Simulation summary

monoclinic (P21/c) Hf0.5Zr0.5O2 with Ba on 6.25% of the cation sites and compensating vacancies on 3.12% of the O sites, clamped to the polar phase's (001) plane at +2% biaxial strain, in its own lowest orientation, one quasi-random Hf15Zr15Ba2O62 cell / DFT-r2SCAN (remark: not checked against measurements) / pseudocubic short-axis length: 5.152 angstrom / intermediate-length cell edge in the pseudocubic setting: 5.167 angstrom / long-axis lattice parameter of the pseudocubic cell: 5.419 angstrom
antipolar Pbca phase of ZrO2 with In substituted on 12.5% of the cation sites and 3.12% of the O sites vacant for charge compensation, stress-free, one quasi-random Zr28In4O62 cell / DFT (LDA) (remark: not checked against measurements) / pseudocubic short-axis length: 5.015 angstrom / intermediate-length cell edge in the pseudocubic setting: 5.061 angstrom / long-axis lattice parameter of the pseudocubic cell: 5.201 angstrom
P42/nmc Hf0.5Zr0.5O2 containing 6.25 cation% Y, 6.25 cation% Gd and compensating vacancies on 3.12% of O sites, stress-free, one quasi-random Hf14Zr14Y2Gd2O62 cell / DFT-HSE06 (remark: not checked against measurements; the tetragonal cell is distorted, and is tetragonal only on average; nearer to cubic than to tetragonal) / pseudocubic short-axis length: 5.124 angstrom / intermediate-length cell edge in the pseudocubic setting: 5.135 angstrom / long-axis lattice parameter of the pseudocubic cell: 5.137 angstrom
antipolar orthorhombic Pbca ZrO2 with a titanium cation fraction of 9.38%, stress-free, one quasi-random Zr29Ti3O64 cell / DFT (LDA) (remark: not checked against measurements) / pseudocubic short-axis length: 4.954 angstrom / intermediate-length cell edge in the pseudocubic setting: 5.006 angstrom / long-axis lattice parameter of the pseudocubic cell: 5.184 angstrom
tetragonal (P42/nmc) HfO2 with Ce on 6.25% of the cation sites, clamped to the polar phase's (111) plane at +1% biaxial strain, in its own lowest orientation, one quasi-random Hf30Ce2O64 cell / DFT-PBEsol (remark: not checked against measurements; the tetragonal cell is distorted, and is tetragonal only on average) / pseudocubic short-axis length: 5.088 angstrom / intermediate-length cell edge in the pseudocubic setting: 5.109 angstrom / long-axis lattice parameter of the pseudocubic cell: 5.218 angstrom
monoclinic (P21/c) ZrO2 with Er on 18.8% of the cation sites and compensating vacancies on 4.69% of the O sites, stress-free, one quasi-random Zr26Er6O61 cell / DFT-PBEsol (remark: not checked against measurements) / pseudocubic short-axis length: 5.195 angstrom / intermediate-length cell edge in the pseudocubic setting: 5.222 angstrom / long-axis lattice parameter of the pseudocubic cell: 5.332 angstrom
P42/nmc Hf0.5Zr0.5O2 containing 6.25 cation% La, 6.25 cation% Ga and compensating vacancies on 3.12% of O sites, stress-free, one quasi-random Hf14Zr14La2Ga2O62 cell / DFT-PBEsol (remark: not checked against measurements) / pseudocubic short-axis length: 5.087 angstrom / intermediate-length cell edge in the pseudocubic setting: 5.124 angstrom / long-axis lattice parameter of the pseudocubic cell: 5.150 angstrom
Mg-doped tetragonal (P42/nmc) Hf0.5Zr0.5O2 with Mg on 3.12% of cation sites and compensating vacancies on 1.56% of O sites, clamped to the polar phase's (111) plane at 0% biaxial strain, in its own lowest orientation, one quasi-random Zr16Hf15MgO63 cell / DFT (LDA) (remark: not checked against measurements) / pseudocubic short-axis length: 5.017 angstrom / intermediate-length cell edge in the pseudocubic setting: 5.017 angstrom / long-axis lattice parameter of the pseudocubic cell: 5.109 angstrom
scandium and tantalum co-doped ZrO2, monoclinic P21/c polymorph, 6.25% and 6.25% of cation sites respectively, stress-free, one quasi-random Zr28Sc2Ta2O64 cell / DFT-PBEsol (remark: not checked against measurements) / pseudocubic short-axis length: 5.113 angstrom / intermediate-length cell edge in the pseudocubic setting: 5.195 angstrom / long-axis lattice parameter of the pseudocubic cell: 5.282 angstrom
Pbcn-phase HfO2 supercell with substitutional doping of 3.12 Ta per 100 cations and 1.56 N per 100 anions, stress-free, one quasi-random Hf31TaO63N cell / DFT (LDA) (remark: not checked against measurements) / pseudocubic short-axis length: 4.878 angstrom / intermediate-length cell edge in the pseudocubic setting: 5.144 angstrom / long-axis lattice parameter of the pseudocubic cell: 5.646 angstrom
antipolar Pbca phase of HfO2 with Sr substituted on 3.12% of the cation sites and 1.56% of the O sites vacant for charge compensation, clamped to the polar phase's (111) plane at 0% biaxial strain, in its own lowest orientation, one quasi-random Hf31SrO63 cell / DFT-r2SCAN (remark: not checked against measurements) / pseudocubic short-axis length: 5.027 angstrom / intermediate-length cell edge in the pseudocubic setting: 5.088 angstrom / long-axis lattice parameter of the pseudocubic cell: 5.252 angstrom
non-polar orthorhombic (Pbcn) Hf0.5Zr0.5O2 with La on 12.5% of the cation sites and F on 6.25% of the anion sites, stress-free, one quasi-random Hf14Zr14La4O60F4 cell / DFT-r2SCAN (remark: not checked against measurements) / pseudocubic short-axis length: 5.081 angstrom / intermediate-length cell edge in the pseudocubic setting: 5.256 angstrom / long-axis lattice parameter of the pseudocubic cell: 5.641 angstrom
Ce-doped tetragonal ZrO2 (P42/nmc) with 12.5% of the cation sites substituted, clamped to the polar phase's (111) plane at +2% biaxial strain, in its own lowest orientation, one quasi-random Zr28Ce4O64 cell / DFT-r2SCAN (remark: not checked against measurements; the tetragonal cell is distorted, and is tetragonal only on average) / pseudocubic short-axis length: 5.169 angstrom / intermediate-length cell edge in the pseudocubic setting: 5.176 angstrom / long-axis lattice parameter of the pseudocubic cell: 5.325 angstrom
antipolar Pbca phase of Hf0.5Zr0.5O2 with Sc substituted on 6.25% of the cation sites and 1.56% of the O sites vacant for charge compensation, clamped to the polar phase's (001) plane at -1% biaxial strain, in its own lowest orientation, one quasi-random Hf15Zr15Sc2O63 cell / DFT-r2SCAN (remark: not checked against measurements) / pseudocubic short-axis length: 5.000 angstrom / intermediate-length cell edge in the pseudocubic setting: 5.113 angstrom / long-axis lattice parameter of the pseudocubic cell: 5.204 angstrom
Ce-doped tetragonal Hf0.5Zr0.5O2 (P42/nmc) with 37.5% of the cation sites substituted, stress-free, one quasi-random Ce12Hf10Zr10O64 cell / r2SCAN+rVV10 / pseudocubic short-axis length: 5.206 angstrom / intermediate-length cell edge in the pseudocubic setting: 5.213 angstrom / long-axis lattice parameter of the pseudocubic cell: 5.283 angstrom
Hf0.5Zr0.5O2 with the tetragonal P42/nmc structure, clamped to the polar phase's (011) plane at -2% biaxial strain, in its own lowest orientation, one quasi-random Hf16Zr16O64 cell / r2SCAN+rVV10 (remark: not checked against measurements) / pseudocubic short-axis length: 5.048 angstrom / intermediate-length cell edge in the pseudocubic setting: 5.048 angstrom / long-axis lattice parameter of the pseudocubic cell: 5.145 angstrom
La-doped tetragonal (P42/nmc) HfO2 with La on 12.5% of cation sites and compensating vacancies on 3.12% of O sites, clamped to the polar phase's (001) plane at -2% biaxial strain, in its own lowest orientation, one quasi-random Hf28La4O62 cell / DFT-PBEsol (remark: not checked against measurements; the tetragonal cell is distorted, and is tetragonal only on average) / pseudocubic short-axis length: 4.989 angstrom / intermediate-length cell edge in the pseudocubic setting: 5.156 angstrom / long-axis lattice parameter of the pseudocubic cell: 5.242 angstrom
polar orthorhombic HfO2 (space group 29) with a cation-site Ti fraction of 6.25%, clamped to the polar phase's (001) plane at -1% biaxial strain, in its own lowest orientation, one quasi-random Hf30Ti2O64 cell / r2SCAN+rVV10 (remark: not checked against measurements) / pseudocubic short-axis length: 4.949 angstrom / intermediate-length cell edge in the pseudocubic setting: 5.060 angstrom / long-axis lattice parameter of the pseudocubic cell: 5.170 angstrom
antipolar orthorhombic Pbca Hf0.5Zr0.5O2 with cation fractions of 3.12% yttrium and 3.12% tantalum, stress-free, one quasi-random Hf15Zr15YTaO64 cell / DFT-PBEsol (remark: not checked against measurements) / pseudocubic short-axis length: 5.011 angstrom / intermediate-length cell edge in the pseudocubic setting: 5.064 angstrom / long-axis lattice parameter of the pseudocubic cell: 5.235 angstrom
tetragonal (P42/nmc) Hf0.5Zr0.5O2 with Al on 6.25% of the cation sites and compensating vacancies on 1.56% of the O sites, clamped to the polar phase's (111) plane at +1% biaxial strain, in its own lowest orientation, one quasi-random Hf15Zr15Al2O63 cell / DFT-PBEsol (remark: not checked against measurements; the tetragonal cell is distorted, and is tetragonal only on average) / pseudocubic short-axis length: 5.051 angstrom / intermediate-length cell edge in the pseudocubic setting: 5.051 angstrom / long-axis lattice parameter of the pseudocubic cell: 5.191 angstrom
antipolar Pbca phase of HfO2 with Al substituted on 6.25% of the cation sites and 1.56% of the O sites vacant for charge compensation, clamped to the polar phase's (111) plane at +2% biaxial strain, in its own lowest orientation, one quasi-random Hf30Al2O63 cell / r2SCAN+rVV10 (remark: not checked against measurements) / pseudocubic short-axis length: 5.032 angstrom / intermediate-length cell edge in the pseudocubic setting: 5.053 angstrom / long-axis lattice parameter of the pseudocubic cell: 5.244 angstrom
tetragonal P42/nmc ZrO2 with Sr and Mo substituting 3.12% and 3.12% of the cations, respectively, stress-free, one quasi-random Zr30SrMoO64 cell / DFT-PBEsol (remark: not checked against measurements) / pseudocubic short-axis length: 5.085 angstrom / intermediate-length cell edge in the pseudocubic setting: 5.097 angstrom / long-axis lattice parameter of the pseudocubic cell: 5.192 angstrom
Hf0.5Zr0.5O2 in the monoclinic P21/c phase with cation-site fractions of 6.25% Al and 3.12% Si and a compensating O-site vacancy fraction of 1.56%, stress-free, one quasi-random Zr15Hf14Al2SiO63 cell / r2SCAN+rVV10 (remark: not checked against measurements) / pseudocubic short-axis length: 5.109 angstrom / intermediate-length cell edge in the pseudocubic setting: 5.123 angstrom / long-axis lattice parameter of the pseudocubic cell: 5.320 angstrom
monoclinic (P21/c) HfO2 with La on 12.5% of the cation sites and Mo on 6.25% of the cation sites, stress-free, one quasi-random Hf26La4Mo2O64 cell / DFT-PBEsol (remark: not checked against measurements; the monoclinic phase is strongly distorted) / pseudocubic short-axis length: 5.152 angstrom / intermediate-length cell edge in the pseudocubic setting: 5.188 angstrom / long-axis lattice parameter of the pseudocubic cell: 5.446 angstrom
HfO2 in the monoclinic P21/c phase with cation-site fractions of 12.5% Y and 6.25% Ti and a compensating O-site vacancy fraction of 3.12%, stress-free, one quasi-random Hf26Y4Ti2O62 cell / DFT-r2SCAN (remark: not checked against measurements) / pseudocubic short-axis length: 5.161 angstrom / intermediate-length cell edge in the pseudocubic setting: 5.205 angstrom / long-axis lattice parameter of the pseudocubic cell: 5.297 angstrom
tetragonal (P42/nmc) Hf0.5Zr0.5O2 with Ti on 18.8% of the cation sites, stress-free, one quasi-random Hf13Zr13Ti6O64 cell / DFT (LDA) (remark: not checked against measurements; the tetragonal cell is distorted, and is tetragonal only on average) / pseudocubic short-axis length: 4.983 angstrom / intermediate-length cell edge in the pseudocubic setting: 4.989 angstrom / long-axis lattice parameter of the pseudocubic cell: 5.149 angstrom
P21/c ZrO2 with 3.12% of the cations replaced by Ca, charge-balanced by O vacancies at 1.56% site concentration, clamped to the polar phase's (001) plane at -1% biaxial strain, in its own lowest orientation, one quasi-random Zr31CaO63 cell / r2SCAN+rVV10 (remark: not checked against measurements) / pseudocubic short-axis length: 5.014 angstrom / intermediate-length cell edge in the pseudocubic setting: 5.220 angstrom / long-axis lattice parameter of the pseudocubic cell: 5.334 angstrom
antipolar orthorhombic (Pbca) ZrO2 with Sn on 6.25% of the cation sites, stress-free, one quasi-random Zr30Sn2O64 cell / r2SCAN+rVV10 (remark: not checked against measurements) / pseudocubic short-axis length: 5.030 angstrom / intermediate-length cell edge in the pseudocubic setting: 5.081 angstrom / long-axis lattice parameter of the pseudocubic cell: 5.255 angstrom
P42/nmc Hf0.5Zr0.5O2 containing 12.5 cation% Al, 6.25 cation% Si and compensating vacancies on 3.12% of O sites, stress-free, one quasi-random Hf13Zr13Al4Si2O62 cell / DFT-r2SCAN (remark: not checked against measurements; the tetragonal cell is distorted, and is tetragonal only on average) / pseudocubic short-axis length: 5.012 angstrom / intermediate-length cell edge in the pseudocubic setting: 5.055 angstrom / long-axis lattice parameter of the pseudocubic cell: 5.226 angstrom
antipolar orthorhombic (Pbca) ZrO2 with Ge on 12.5% of the cation sites, with the dopants clustered on neighbouring sites, stress-free, Zr28Ge4O64 cell / DFT-r2SCAN (remark: not checked against measurements) / pseudocubic short-axis length: 5.001 angstrom / intermediate-length cell edge in the pseudocubic setting: 5.063 angstrom / long-axis lattice parameter of the pseudocubic cell: 5.265 angstrom
monoclinic (P21/c) Hf0.5Zr0.5O2 with N on 3.12% of the anion sites and compensating vacancies on 1.56% of the O sites, stress-free, one quasi-random Hf16Zr16O61N2 cell / DFT-PBEsol (remark: not checked against measurements) / pseudocubic short-axis length: 5.122 angstrom / intermediate-length cell edge in the pseudocubic setting: 5.190 angstrom / long-axis lattice parameter of the pseudocubic cell: 5.290 angstrom
vacancy-compensated antipolar Pbca-ZrO2 (6.25 cation% Ga, 6.25 cation% Sc, 3.12% of O sites vacant), stress-free, one quasi-random Zr28Ga2Sc2O62 cell / DFT-PBEsol (remark: not checked against measurements) / pseudocubic short-axis length: 5.030 angstrom / intermediate-length cell edge in the pseudocubic setting: 5.065 angstrom / long-axis lattice parameter of the pseudocubic cell: 5.201 angstrom